crystal	symmetry	case	functional	remark	result
amorphous Si44O66 (SiOₓ, x = 1.5)	-	one N2 molecule, lowest-energy interstitial site of one cell, centre 3.05 Å from the nearest pristine host atom, shortest contact with the host N···O 2.95 Å	r2SCAN+rVV10	not checked against measurements; the glass is a bond-switching model	solution energy (from the free gas, negative if bound) -0.30 eV; zero-point correction to the solution energy 0.03 eV
amorphous Si:H at 10 at.% H concentration (cell composition H12Si108)	-	one Kr atom, lowest-energy interstitial site of one cell, centre 2.83 Å from the nearest pristine host atom, shortest contact with the host Kr···Si 3.01 Å	PBE0-D3(BJ) on r2SCAN+rVV10 geometries	not checked against measurements; a learned potential made the glass	solution energy (from the free gas, negative if bound) 0.68 eV
zirconium carbide (ZrC)	Fm-3m, cubic	substitutional Ge on the C site, Δμi ≤ 0 and vacancy E_f ≥ 0 as the only bounds on the rich limits, no limits from other compounds	optB86b-vdW on r2SCAN geometries	not checked against measurements	solution energy (Zr-rich, Ge from bulk Ge) 1.48 eV; solution energy (C-rich, Ge from bulk Ge) 2.66 eV
Al1 Sc1	Pm-3m, cubic	substitutional Y on the Al site	RPBE on r2SCAN geometries	not checked against measurements	solution energy (against bulk Y and bulk Al) 1.56 eV
VN	P-6m2	Rh on V's site, rich limits set by the pure elements or spontaneous vacancies, ignoring other compounds	PBEsol on r2SCAN geometries	not checked against measurements	solution energy (V-rich, Rh from bulk Rh) 4.51 eV; solution energy (N-rich, Rh from bulk Rh) 1.75 eV
interstitial W atom in amorphous hydrogenated silicon nitride, a-SiN:H, containing 20 at.% H	-	q = +4, EF = Eg/2 above the VBM, average of the lowest-energy sites of all cells	PBEsol on r2SCAN geometries	not checked against measurements; the glass is a bond-switching model; the guest binds to a flaw of the glass in some cells	solution energy (against bulk W) 8.29 eV; solution energy (against a free W atom) -0.86 eV
C1 N1 Ti2	I41/amd, tetragonal	substitutional K on the Ti site, alloy with ordered site occupancies	RPBE on r2SCAN geometries	not checked against measurements	solution energy (against bulk K and bulk Ti) 8.82 eV
a-SiO2 with one OH per six Si and one extra Ga atom	-	q = +2, EF = Eg/2 above the VBM, average of the lowest-energy sites of all cells	r2SCAN+rVV10 on r2SCAN geometries	not checked against measurements; the glass is a bond-switching model	solution energy (against bulk Ga) 3.19 eV; solution energy (against a free Ga atom) 0.16 eV
N5 Ta4	I4/m, tetragonal	interstitial Sb atom	r2SCAN	not checked against measurements; a lower, disordered structure isn't counted; a lower resting form isn't counted; it pushes an atom of Ta off its site	solution energy (against bulk Sb) 7.44 eV
titanium disilicide (TiSi2)	Cmcm, orthorhombic	substitutional Zn on the Ti site, Δμi ≤ 0 and vacancy E_f ≥ 0 as the only bounds on the rich limits, no limits from other compounds	PBEsol on r2SCAN geometries	not checked against measurements	solution energy (Ti-rich, Zn from bulk Zn) 4.16 eV; solution energy (Si-rich, Zn from bulk Zn) 2.14 eV
Y interstitial in a-Ta4N	-	relaxed from the largest voids, site-averaged	r2SCAN	not checked against measurements; a learned potential made the glass	solution energy (against bulk Y) 1.31 eV
trinickel silicide (Ni3Si)	Pm-3m, cubic	substitutional Ga on the Ni site	PBEsol on r2SCAN geometries	not checked against measurements	solution energy (against bulk Ga and bulk Ni) 0.16 eV
ruthenium dioxide (RuO2)	P42/mnm, tetragonal	V_O–F complex, F with 3 Ru and 1 O neighbors, incl. vacancy formation, μ_F from HF with H2 released, μ_O from pure O	PBEsol on rescaled r2SCAN geometries	not checked against measurements; run without spin, though r2SCAN would give the crystal moments	solution energy (without zero-point energy) 2.52 eV; solution energy (with zero-point energy from r2SCAN) 2.48 eV
an extra Fe atom in hydrogenated amorphous silicon carbonitride (SiCN:H) with 39% H	-	charge -1, Fermi level at mid-gap, mean over cells' lowest sites	r2SCAN+rVV10 on r2SCAN geometries	not checked against measurements; the glass is a bond-switching model	solution energy (against bulk Fe) 2.62 eV; solution energy (against a free Fe atom) -2.26 eV
N2 Ta1 Ti1	I41/amd, tetragonal	interstitial Mg atom, alloy with ordered site occupancies	RPBE on r2SCAN geometries	not checked against measurements; a lower, disordered structure isn't counted; it pushes an atom of Ti off its site	solution energy (against bulk Mg) 7.48 eV
molybdenum disilicide (MoSi2)	I4/mmm, tetragonal	substitutional Mg on the Mo site, Δμi ≤ 0 and vacancy E_f ≥ 0 as the only bounds on the rich limits, no limits from other compounds	optB86b-vdW on r2SCAN geometries	not checked against measurements; may not be converged with the cell's size	solution energy (Mo-rich, Mg from bulk Mg) 3.21 eV; solution energy (Si-rich, Mg from bulk Mg) 1.83 eV